Simulation summary

Within LAK on r²SCAN geometries, a Zn atom (bonded to 4 O; to 3 O without the defect; 3.40 Å from the defect) at interstitial H (charge -1; as H on metal; nearest metals Zn at 1.7 Å, Zn at 1.7 Å, Zn at 1.7 Å, Zn at 3.3 Å and Zn at 3.4 Å) in amorphous indium zinc oxide with an atomic In:Zn ratio of 1:5 (remark: such values missed their lab check; a learned potential made the glass; usually not the lowest form at this charge; the sign means little, as η is near 1) is found to have a zinc-67 quadrupolar coupling C_Q of -12.7 MHz.

A Zn atom (bonded to 4 O and 1 H; to 5 O without the defect; 1.77 Å from the defect) at an O vacancy holding one H (charge -1; as H on metal; the missing O was bonded to 2 In and 1 Zn; nearest metals In at 1.8 Å, In at 1.9 Å, Zn at 2.2 Å, Ga at 2.8 Å and Ga at 3.0 Å) in glassy InGaZnO4 was studied in r2SCAN (remark: such values missed their lab check; a learned potential made the glass; the structure isn't a minimum in HSE06; it may ionize in a larger cell; metals trap two of the electrons, and in HSE06 such forms are almost never as stable as charge +1), where its zinc-67 quadrupolar coupling C_Q equals 23.0 MHz and its EFG tensor asymmetry equals 0.71.

Within r2SCAN, a Zn atom (bonded to 4 O; 2.63 Å from the defect) at interstitial H (charge -1; as a hydroxyl; nearest metals Zn at 2.4 Å, In at 2.5 Å, Zn at 2.6 Å, Zn at 3.0 Å and In at 3.0 Å) in amorphous In-Ga-Zn oxide (In:Ga:Zn = 2:1:2) (remark: such values missed their lab check; a learned potential made the glass; it may ionize in a larger cell; metals trap two of the electrons, and in HSE06 such forms are almost never as stable as charge +1; includes a lasting rearrangement of the glass) is found to have a zinc-67 quadrupolar coupling C_Q of 21.6 MHz and an EFG tensor asymmetry of 0.66.

A Zn atom (bonded to 4 O; 2.62 Å from the defect) at interstitial H (charge -1; as a hydroxyl; nearest metals Zn at 2.5 Å, Zn at 2.6 Å, Zn at 2.7 Å, In at 2.9 Å and Zn at 3.2 Å) in amorphous indium zinc oxide with an atomic In:Zn ratio of 1:1 was studied in r2SCAN (remark: such values missed their lab check; a learned potential made the glass; it may ionize in a larger cell; metals trap two of the electrons, and in HSE06 such forms are almost never as stable as charge +1), where its zinc-67 quadrupolar coupling C_Q equals 15.7 MHz and its EFG tensor asymmetry equals 0.61.

A Zn atom (with a share of the trapped electrons; neighbours O at 1.95, 2.08 and 2.13 Å; nearest metal Ga at 2.40 Å; 1.39 Å from the defect) at an O vacancy (charge 0; the missing O was bonded to 2 Ga and 1 Zn; nearest metals Zn at 1.4 Å, Ga at 1.7 Å, Ga at 3.0 Å, Ga at 3.1 Å and Ga at 3.4 Å) in amorphous gallium zinc oxide with an atomic Ga:Zn ratio of 1:1 was studied in r2SCAN (remark: such values missed their lab check; a learned potential made the glass; the sign means little, as η is near 1), where its zinc-67 quadrupolar coupling C_Q equals 20.2 MHz and its EFG tensor asymmetry equals 0.96.

Within r²SCAN with semicore states, a Zn atom (bonded to 4 O at 1.91 to 2.03 Å) in amorphous gallium zinc oxide with an atomic Ga:Zn ratio of 1:2 (undefected host, quenched structure no. 7) (remark: such values missed their lab check; a learned potential made the glass; the sign means little, as η is near 1) is found to have a zinc-67 quadrupolar coupling C_Q of 21.6 MHz.

A Zn atom (bonded to 4 O and 1 H; to 4 O without the defect; 1.84 Å from the defect) at interstitial H (charge -1; as H on metal; nearest metals Zn at 1.6 Å, Zn at 1.8 Å, Zn at 2.6 Å, Ga at 2.9 Å and Ga at 3.4 Å) in amorphous In-Ga-Zn oxide (In:Ga:Zn = 1:3:6) was studied in r2SCAN (remark: such values missed their lab check; a learned potential made the glass; usually not the lowest form at this charge; includes a lasting rearrangement of the glass), where its zinc-67 quadrupolar coupling C_Q equals 31.0 MHz and its EFG tensor asymmetry equals 0.03.

A Zn atom (bonded to 4 O; 3.67 Å from the defect) at an O vacancy with one H 3.6 Å away (charge -1; as H on metal; the missing O was bonded to 2 In and 1 Zn; the metals nearest to the vacant site are In at 1.6 Å, In at 2.1 Å, In at 2.2 Å, Zn at 2.6 Å and Zn at 3.1 Å) in amorphous In-Ga-Zn-O (In:Ga:Zn = 3:1:1) was studied in LAK on r²SCAN geometries (remark: such values missed their lab check; a learned potential made the glass; it may ionize in a larger cell; metals trap two of the electrons, and in HSE06 such forms are almost never as stable as charge +1), where its zinc-67 quadrupolar coupling C_Q equals 19.8 MHz.

Within LAK on r²SCAN geometries, a Zn atom (bonded to 4 O; 3.73 Å from the defect) at an O vacancy (charge +2; the missing O was bonded to 2 Ga and 1 Zn; nearest metals Zn at 2.6 Å, Zn at 3.0 Å, Ga at 3.1 Å, Ga at 3.2 Å and Ga at 3.6 Å) in amorphous Ga-Zn oxide (Ga:Zn = 2:1) (remark: such values missed their lab check; a learned potential made the glass) is found to have a zinc-67 quadrupolar coupling C_Q of -17.9 MHz.

Within r²SCAN with semicore states, a Zn atom (bonded to 5 O at 2.00 to 2.17 Å) in amorphous In-Ga-Zn-O (In:Ga:Zn = 5:1:6) (undefected host, quenched structure no. 5) (remark: such values missed their lab check; a learned potential made the glass; the sign means little, as η is near 1) is found to have a zinc-67 quadrupolar coupling C_Q of 22.0 MHz.

Within LAK on r²SCAN geometries, a Zn atom (bonded to 4 O and 1 H; to 4 O without the defect; 2.24 Å from the defect) at interstitial H (charge -1; as H on metal; nearest metals Zn at 1.7 Å, Ga at 1.8 Å, Zn at 2.2 Å, Zn at 3.0 Å and Zn at 3.1 Å) in amorphous gallium zinc oxide with an atomic Ga:Zn ratio of 1:5 (remark: such values missed their lab check; a learned potential made the glass; usually not the lowest form at this charge; the sign means little, as η is near 1) is found to have a zinc-67 quadrupolar coupling C_Q of 18.7 MHz.

A Zn atom (with a share of the trapped electrons; neighbours O at 2.00, 2.02 and 2.09 Å; nearest metal In at 2.70 Å; 4.98 Å from the defect) at interstitial H (charge -1; as a hydroxyl; nearest metals Zn at 2.5 Å, Zn at 2.5 Å, In at 2.7 Å, Ga at 2.7 Å and Zn at 3.2 Å) in amorphous In-Ga-Zn-O (In:Ga:Zn = 2:1:3) was studied in LAK on r²SCAN geometries (remark: such values missed their lab check; a learned potential made the glass; it may ionize in a larger cell; metals trap two of the electrons, and in HSE06 such forms are almost never as stable as charge +1), where its zinc-67 quadrupolar coupling C_Q equals 9.7 MHz and its EFG tensor asymmetry equals 0.67.

Within r2SCAN, a Zn atom (bonded to 4 O; 3.25 Å from the defect) at an O vacancy (charge +2; the missing O was bonded to 2 In and 1 Ga; nearest metals In at 1.4 Å, In at 2.5 Å, Zn at 2.9 Å, Ga at 3.0 Å and Zn at 3.3 Å) in amorphous In-Ga-Zn-O (In:Ga:Zn = 5:1:3) (remark: such values missed their lab check; a learned potential made the glass; includes a lasting rearrangement of the glass) is found to have a zinc-67 quadrupolar coupling C_Q of 20.7 MHz and an EFG tensor asymmetry of 0.55.

Within r2SCAN, a Zn atom (bonded to 4 O; 3.13 Å from the defect) at an O vacancy holding one H (charge +1; as H on metal; the missing O was bonded to 4 Zn; nearest metals Zn at 1.8 Å, Zn at 1.8 Å, Zn at 2.0 Å, Zn at 2.4 Å and Zn at 3.1 Å) in amorphous indium zinc oxide with an atomic In:Zn ratio of 1:2 (remark: such values missed their lab check; a learned potential made the glass) is found to have a zinc-67 quadrupolar coupling C_Q of 14.7 MHz and an EFG tensor asymmetry of 0.84.

A Zn atom (bonded to 4 O at 1.88 to 2.08 Å) in amorphous In-Zn oxide (In:Zn = 2:1) (defect-free, quenched sample 4) was studied in r²SCAN with semicore states (remark: such values missed their lab check; a learned potential made the glass), where its zinc-67 quadrupolar coupling C_Q equals 22.8 MHz.

A Zn atom (bonded to 4 O; 3.99 Å from the defect) at an O vacancy holding one H (charge +1; as H on metal; the missing O was bonded to 3 In; nearest metals In at 2.0 Å, In at 2.3 Å, In at 2.3 Å, Zn at 3.0 Å and In at 3.4 Å) in amorphous indium zinc oxide with an atomic In:Zn ratio of 5:1 was studied in HSE06 on r²SCAN geometries (remark: such values missed their lab check; a learned potential made the glass), where its zinc-67 quadrupolar coupling C_Q equals 22.2 MHz.